Calculated properties

Q: What does r2SCAN+rVV10 give for SnNi₅ (space group Cmmm)?
A: The average DOS within approximately ±0.2 eV of the Fermi level is 0.958 states/eV per atom, the spin polarization around the Fermi energy is -59.77 % and the largest on-site spin moment is 0.509 μB.

Q: What does r2SCAN+rVV10 give for Hf₂CSn (space group R3m)?
A: The average DOS within approximately ±0.2 eV of the Fermi level is 0.330 states/eV per atom and the Fermi velocity averaged over the Fermi surface is 6.756 10⁵ m/s.

Q: What does TPSS give for CaFe2Si2 (space group I4/mmm) (+2% uniaxial strain along [100])?
A: The average DOS within approximately ±0.2 eV of the Fermi level is 0.726 states/eV per atom, the spin polarization around the Fermi energy is -37.89 % and the largest on-site spin moment is 1.645 μB.

Task: estimate the SCAN+rVV10 result for Al₂CuIrRu₂ (space group F222).
Answer: average DOS within approximately ±0.2 eV of the Fermi level 0.710 states/eV per atom

Q: What does HSE03 give for BaSrPtGa (space group R3m) (at 2 GPa)?
A: The average DOS within approximately ±0.2 eV of the Fermi level is 0.840 states/eV per atom and the Fermi velocity averaged over the Fermi surface is 3.738 10⁵ m/s.

Task: estimate the TM result for AlB2-type ScB2 (space group P6/mmm) (+1.6% biaxial strain in the (0001) plane).
Answer: average DOS within approximately ±0.2 eV of the Fermi level 0.297 states/eV per atom, Fermi velocity averaged over the Fermi surface 6.133 10⁵ m/s, strain energy Es 8.071 meV/atom and average in-plane normal stress (+ tensile, − compressive) 8.246 GPa

Task: estimate the HISS result for Au2Al (space group Cmc21).
Answer: average DOS within approximately ±0.2 eV of the Fermi level 0.235 states/eV per atom

Task: estimate the HSE result for ZnAu₃Ag₂ (space group P4/mmm) (in the Ag₂Pd₃Zn lattice).
Answer: average DOS within approximately ±0.2 eV of the Fermi level 0.244 states/eV per atom

Q: What does SCAN give for PdMgSrGe₂ (space group I-4m2) (+1.5% shear, axes [100] and [001])?
A: The average DOS within approximately ±0.2 eV of the Fermi level is 0.323 states/eV per atom.

Q: What does r²SCAN give for ZrCuSn (space group P63mc) (+0.5% biaxial strain in the (0001) plane)?
A: The average DOS within approximately ±0.2 eV of the Fermi level is 0.336 states/eV per atom, the strain energy Es is 0.627 meV/atom and the average in-plane normal stress (+ tensile, − compressive) is 1.160 GPa.

Q: What does r²SCAN give for ZnCu₂Au (space group I-4m2)?
A: The average DOS within approximately ±0.2 eV of the Fermi level is 0.279 states/eV per atom and the Fermi velocity averaged over the Fermi surface is 11.73 10⁵ m/s.

Task: estimate the GGA-PBEsol result for ZrS (space group P4/nmm).
Answer: average DOS within approximately ±0.2 eV of the Fermi level 0.589 states/eV per atom and Fermi velocity averaged over the Fermi surface 5.716 10⁵ m/s